Computed values

crystal & symmetry & functional & calculated band gap [eV] \\
\hline
Cs₃Ce₂PaSe₆ & #12 & r²SCAN+rVV10 & 0.00 \\
CaAcAsTe & #160 & HSE06 & 1.45 \\
SrNiSn2 & Pnma & r²SCAN & 0.00 \\
Pb₄GeTe₅ & #79 & HSE06 & 1.21 \\